According to DD-PBE0 on HSE06 geometries, an Al monovacancy in alpha-Al2O3 in R-3c, No. 167 (charge +2, spin 3/2, about C1 symmetry, nucleus: Al with 6 O at 1.82 to 1.99 Å, 1.94 Å from the atom with the most spin) (remark: a lower, rearranged state exists; the state is in doubt) has a ²⁷Al CQ of 3.32 MHz and an atomic spin population (Voronoi partitioning) of -0.007 electrons.

At the PBEsol on HSE06 geometries level, C on N's site next to a vacancy of N in wurtzite AlN in P63mc (charge -1, spin 1/2, about Cs symmetry, nucleus: Al with 4 N at 1.87 to 1.89 Å, 5.95 Å from the atom with the most spin) shows a ²⁷Al CQ of 1.17 MHz and an atomic spin population (Voronoi partitioning) of 0.010 electrons.

At the r²SCAN on HSE06 geometries level, an Al-on-Si substitution complexed with an O interstitial in beta-Si3N4 (charge +1, spin 1, about C1 symmetry, nucleus: Al with 4 N at 1.79 to 1.95 Å and 1 O at 1.92 Å, part of the defect, 1.88 Å from the atom with the most spin) shows a ²⁷Al CQ of 13.0 MHz and an atomic spin population (Voronoi partitioning) of -0.007 electrons.